Calculated properties

Compound	Space group	Functional	Superconducting Tc (mu* = 0.10) [K]	Superconducting Tc (mu* = 0.16) [K]
NiP2W	P63/mmc	PBEsol + spin-orbit coupling	0.00	0.00
MgPd5Zn2	I4/mmm	r2SCAN	0.00	0.00
omega-B2W	-	PBEsol + spin-orbit coupling	0.64	0.00
MoNiP2	P63/mmc	r2SCAN	0.00	0.00
BaAl2Si2	I4/mmm	r2SCAN	0.00	0.00
Ca2Pt2Cd	Immm	r2SCAN	0.00	0.00
Ba3Ti2O6	I4/mmm	r2SCAN	0.13	0.00
Ni3Sn-type Al3La	-	r2SCAN	0.00	0.00
A15 V3Sb	Pm-3n	PBEsol + spin-orbit coupling	0.60	0.00
Rb	Im-3m	r2SCAN	0.00	0.00
MoW	Fd-3m	PBEsol + spin-orbit coupling	0.20	0.00
B2Ir2La3N3	I4/mmm	PBEsol + spin-orbit coupling	0.53	0.00